Calculated properties

Hf substituting for Zr in C15 ZrV₂ (1 in every 8 substituted) was studied in SCAN (remark: doubtful: it includes the strain energy of another functional's geometry), where its substitution energy equals -0.04 eV.
Within PET-OMat-S (machine-learned potential), Al substituting for Si in orthorhombic zinc silicon nitride (1 in every 8 substituted) is found to have a substitution energy of 0.93 eV.
Within SevenNet-0+D3(BJ) (machine-learned potential), Ge substituting for As (site 3 of 3) in Al6PAs3Sb2 [P1] (1 in 6) is found to have a substitution energy of 1.06 eV.
Within SevenNet-l3i5 (machine-learned potential), Bi substituting for Si in Cu₂ZnSiSe₄ (copper zinc silicon selenide) [I-4] (1 in every 4 substituted) is found to have a substitution energy of 0.95 eV.
Ga substituting for Cd (4-fold site) in Cd₂AsBr [P3m1] (1 in every 18 substituted) was studied in SevenNet-0 (machine-learned potential), where its substitution energy equals 0.33 eV.
Within r²SCAN+rVV10+SOC, Pb substituting for Sb (site 1 of 2) in ordered Sb₂Se₁.₅Te₁.₅ [P-1] (1 in every 12 substituted) (remark: doubtful: it includes the strain energy of another functional's geometry) is found to have a substitution energy of -0.43 eV.
Within DFT-PBEsol, Ga substituting for Si in LaPt3Si [Pmm2] (1 in 6) (remark: doubtful: it relaxed to a cell whose proportions differ from the given one's by over 8%) is found to have a substitution energy of 0.83 eV.
Within r²SCAN+rVV10, Fe substituting for Mn (site 1 of 2) in tetragonal spinel trimanganese tetroxide (1 in every 12 substituted) (remark: doubtful: it includes the strain energy of another functional's geometry) is found to have a substitution energy of 1.11 eV.
Al substituting for Si (site 2 of 5) in Si₅CGe₄ [R3m] (1 in every 15 substituted) was studied in SevenNet-0 (machine-learned potential), where its substitution energy equals 0.11 eV.
Within rev-vdW-DF2, Cr substituting for Mo in MoNbSe₄ [P-6m2] (1 in every 4 substituted) (remark: doubtful) is found to have a substitution energy of 0.84 eV.
O substituting for N (next to 3 Hf and 3 Ti) in HfTi2N3 [P-3m1] (1 in 12) was studied in SevenNet-0 (machine-learned potential), where its substitution energy equals -1.40 eV.
Within DFT-r2SCAN, B substituting for C in Si₂CGe [R3m] (1 in every 16 substituted) is found to have a substitution energy of -1.48 eV.
F substituting for N (next to 6 W) in ordered W₀.₇₅Mo₀.₂₅N [P-6m2] (1 in every 12 substituted) was studied in DFT-r2SCAN, where its substitution energy equals 0.91 eV.
Within PET-OMat-S+D3(BJ) (machine-learned potential), Cd substituting for Al (site 3 of 6) in GaAl₆P₇ [Cm] (1 in every 18 substituted) is found to have a substitution energy of 1.65 eV.
Within DFT-PBEsol, La substituting for Y in Y₂O₃ (yttrium(III) oxide) [R-3c] (1 in every 12 substituted) is found to have a substitution energy of 0.56 eV.
Mn substituting for Nb in NbNiSi [F-43m] (1 in every 8 substituted) was studied in MACE-MPA-0 (machine-learned potential), where its substitution energy equals 0.02 eV.
Within PET-OMat-S (machine-learned potential), Cd substituting for In in InGa₂BP₄ [P3m1] (1 in every 4 substituted) is found to have a substitution energy of 0.50 eV.
Within DFT-PBE, As substituting for Se (next to 3 Hf) in HfZrSe2Te2 [P3m1] (1 in 8) (remark: doubtful: it includes the strain energy of another functional's geometry) is found to have a substitution energy of 1.65 eV.
Within DFT-r2SCAN, Ga substituting for Pt (next to 2 Ge, 2 Ni, 2 Pt and 4 Si) in PtNiGeSi [Pm] (1 in every 8 substituted) (remark: doubtful: it includes the strain energy of another functional's geometry) is found to have a substitution energy of 2.57 eV.
Within PET-OMat-S+D3(BJ) (machine-learned potential), Pb substituting for Ga (site 2 of 3) in InGa₃Te₂Se₂ [P3m1] (1 in every 12 substituted) is found to have a substitution energy of 1.11 eV.
Within vdW-DF-cx, In substituting for Hf in HfTiO4 [I-4m2] (1 in 5) (remark: doubtful: it includes the strain energy of another functional's geometry) is found to have a substitution energy of 8.18 eV.
P substituting for Si in Sn2Ge5Si [I-4] (1 in 4) was studied in PET-OMat-S (machine-learned potential), where its substitution energy equals 0.15 eV.
Within DFT-PBEsol, Au substituting for Pd (site 1 of 3) in Pt₂Pd₄Si₃ [Amm2] (1 in every 16 substituted) is found to have a substitution energy of 1.18 eV.
Within DFT (LDA), Pb substituting for Ga in ordered GaSb₀.₇₅P₀.₂₅ [P-43m] (1 in every 16 substituted) (remark: doubtful: it includes the strain energy of another functional's geometry) is found to have a substitution energy of 1.31 eV.
Within rev-vdW-DF2, Cr substituting for W in WMoSe₂S₂ [P-6m2] (1 in every 4 substituted) (remark: doubtful) is found to have a substitution energy of 0.68 eV.
Within DFT-r2SCAN, Sn substituting for In in InF3 [R-3c] (1 in 8) is found to have a substitution energy of 1.79 eV.
Within PET-OMat-S (machine-learned potential), Ag substituting for Sn (site 1 of 4) in Sn₄Ge₂SeTe₅ [P3m1] (1 in every 12 substituted) is found to have a substitution energy of 0.44 eV.
Ga substituting for Si in La₂FeCoSi₂ [P-4m2] (1 in every 8 substituted) was studied in DFT-PBE, where its substitution energy equals 0.96 eV.
N substituting for Si (next to 1 C) in Si7C [P-43m] (1 in 28) was studied in MACE-MPA-0 (machine-learned potential), where its substitution energy equals -0.74 eV.
Ga substituting for Al in Al [Fm-3m] (1 in 27) was studied in DFT-PBE, where its substitution energy equals 0.12 eV.
Ge substituting for P in cristobalite-type BPO4 [I-4] (1 in 5) was studied in DFT-PBE (remark: doubtful), where its substitution energy equals 4.86 eV.
Hg substituting for Tl in ScTlS₂ [P6₃/mmc] (1 in every 8 substituted) was studied in rev-vdW-DF2 (remark: doubtful: it includes the strain energy of another functional's geometry), where its substitution energy equals 1.17 eV.